Simulation summary

[MS1] BaPd2Ge (space group R-3m): density of states within about 0.2 eV of the Fermi level = 0.564 states/eV per atom, mean Fermi velocity = 5.853 10⁵ m/s
[HSE12] Pd3In(10-10) surface (space group P6_3/mmc), t_film = 9.8 Å (remark: doubtful: it includes the strain energy of another functional's geometry): surface energy = 1.20 J/m²